Simulation summary

When Si-doped Σ3 (112)[1$\bar{1}$0] symmetric tilt grain boundary of fcc Ir (solute at the most compressed Ir site of the GB, 1 atom per 0.72 nm²) is calculated with r²SCAN (remark: this method missed its lab check), the segregation energy from a substitutional site in bulk Ir (negative if bound) is 0.11 eV.
We ran r²SCAN on S at the Ir(111)/TiN(001) coincidence interface (area per solute 1.02 nm², supercell with 16:11 surface cells, rotation angle 4.3°, in-plane strains in TiN of 3.6% and 0.3%) (remark: not checked against measurements; an idealized interface, with no sites tried inside the TiN) and found that its segregation energy from a substitutional site in bulk Ir (negative if bound) (most stable site) is -1.45 eV.